We ran r2SCAN on tetragonal BaV4TlAs4 in P4/mmm, No. 123 and found that its largest atomic magnetic moment is 1.29 Bohr magnetons, its saturation magnetization is 0.00 T, its modulus of the electron spin polarization P(E_F) is 0.00 % and its energy gain of the FM state over the most stable alternative spin configuration is -99 meV per magnetic atom.